[r2SCAN with HSE06 band edges] GaLa2N3 in C2/c, substitutional C on the N site, Wyck. 4e, frac. coords [0, 0.99, 0.25]: transition level ε(3+/0) measured from the VBM = 0.85 eV, transition level ε(3+/0) measured down from the CBM = 1.78 eV, transition level ε(0/1-) measured from the VBM = 1.04 eV, transition level ε(0/1-) measured down from the CBM = 1.58 eV
[r²SCAN] LaZnPO in P4/nmm, (101) surface, ending in P over ZnO: mean in-plane tensile surface stress = 1.1 N/m
[r²SCAN] Al2NNb3(111) slab in P4132, top layer 3 Al, then 3 Nb: workfunction = 4.32 eV
[HSE06] 4H-silicon carbide, complex formed by antisite C on the Si sublattice and an O interstitial (remark: C_Si–O_i(+3) can rearrange into a lower defect; the host may rearrange around C_Si–O_i(+3); C_Si–O_i can rearrange into a lower defect; shallow levels aren't counted): upper limit of the stable charge-state range = 3 e
[r²SCAN] Mg3Sn(10-10) slab in P63/mmc, top layer 2 Mg, then MgSn: out-of-plane displacement of outer magnesium atoms (positive away from the slab centre) = -0.05 Å
[HSE06] monoclinic hafnium oxide, complex formed by substitutional Ba on the Hf site and substitutional F on the O site: net magnetic moment of the defect with charge -1 = 0 Bohr magnetons, net magnetic moment of the defect with charge -3 = 0 Bohr magnetons
[r2SCAN+rVV10] Nb5Se8 in C2/m: formation enthalpy = -1.02 eV/atom
[r2SCAN with HSE06 band edges] scheelite-type strontium chromate, substitutional Y on the Sr site (remark: further charges may be stable): number of singly occupied orbitals in the +1 charge state = 0.00, number of singly occupied orbitals in the 0 charge state = 1
[HSE06] hafnium silicate (HfSiO4) in I41/amd, complex formed by antisite Si on the Hf sublattice and a vacant Hf site: metastable transition level ε(2-/3-) measured from the VBM = 1.94 eV, metastable transition level ε(2-/3-) measured down from the CBM = 5.30 eV
[HSE06] ClHMnO(101) slab in Pnma, top layer Cl, then Cl and H, from the bulk band edges: EA = 2.57 eV
[r²SCAN] AlMgSi(101) slab in Pnma, top layer MgSi, then Mg: mean in-plane tensile surface stress = 1.8 N/m
[r2SCAN with HSE06 band edges] barium hydroxybromide (Ba(OH)Br) in Pnma, vacant H site: number of singly occupied orbitals in the +1 charge state = 2, number of singly occupied orbitals in the 0 charge state = 1, number of singly occupied orbitals in the -1 charge state = 0.00